r2SCAN meta-GGA gives BaMg2S3 (space group Immm, No. 71) an E_form of -1.91 eV atom⁻¹. the study of a defect (r2SCAN+rVV10, against HSE06's band edges, with one trapped carrier's self-interaction removed) gives P replacing Se (P_Se) in ordered MgTe0.8Se0.2 (space group P3m1, No. 156) an E_form (mid-gap Fermi level, growth conditions favoring the defect) of 0.66 eV. derived from r2SCAN, and from the RPA on the lowest face (on RPBE's orbitals, with r2SCAN's relaxation) predicts that MoSi (space group P4/nmm, No. 129) has a shear modulus × atomic spacing / surface energy (RPA) of 15.4. HSE06 hybrid DFT predicts that ordered Sn0.5Ge0.5Te (space group Pm, No. 6) has a calculated bandgap of 0.26 eV. r2SCAN meta-GGA gives interstitial B in monoclinic Nb6C5 (space group C2/m) a binding energy of a single interstitial B atom of -0.10 eV, an effective volume of one added boron atom of 2.6 Å^3 and a total magnetic moment of the cell with one extra B atom relative to the pristine cell of 0.00 μB. HSE06 hybrid DFT predicts that aluminium arsenide (AlAs) has a calculated minimum direct band gap of 2.87 eV and a calculated SOC-corrected band gap of 1.99 eV. Experiment gives AlAs (F-43m) a smallest direct gap of 3.02 eV (zincblende, 300 K) and a band gap of 2.13 eV (zincblende, 300 K, indirect). r2SCAN+rVV10 predicts that Sc2Mg (space group Cmcm) has an elongation of the equilibrium crystal habit of 1.03, an equilibrium crystal shape (ECS) flatness of 1.164, a Wulff area fraction of the main facet family of 38 %, a surface energy weighted by Wulff facet area fractions of 1.21 J/m2, a formation energy of a 5 nm nanoparticle of 0.209 eV atom⁻¹ and a Wadell sphericity of the Wulff polyhedron of 0.94. r2SCAN meta-GGA predicts that W3Cr (space group Fm-3m, No. 225) has a net magnetic moment μ of 0.06 μ_B/atom.